DFT results

L12 ZrAl3, (110) slab, outermost layer a half layer of ZrAl, subsurface 2 Al by r2SCAN meta-GGA → surface energy 1.45 J/m²